{"formula": "amorphous SiO2 surface carrying 4.1 × 10¹⁴ OH/cm²", "case": "band of the bend of OH bonded to Si (the highest in wavenumber of 3 such; one mode per cell), 1.5 nm² supercell", "xc": "rev-vdW-DF2", "remark": "such values missed their lab check in r2SCAN+rVV10; one small patch, and a learned potential made the glass", "harmonic wavenumber [cm-1]": 1143}